First-principles data

Task: estimate the r2SCAN result for a Zn atom (bonded to 6 O; to 4 O without the defect; 3.44 Å from the defect) at an O vacancy (charge +2; the missing O was bonded to 1 In and 3 Zn; nearest metals Zn at 2.1 Å, In at 2.2 Å, Zn at 2.7 Å, Zn at 2.8 Å and Ga at 3.3 Å) in amorphous InGaZnO4 of low density (5.53 g/cm³) (remark: not checked against measurements; a learned potential made the glass; without the cell's charged background, about 0.2 eV higher per unit of positive charge; with the core hole its sign may differ).
Answer: initial-state Zn 1s core-level binding energy shift relative to the Zn average in the defect-free film -0.19 eV and initial-state Zn 1s core-level binding energy shift relative to the same atom in the defect-free structure -0.03 eV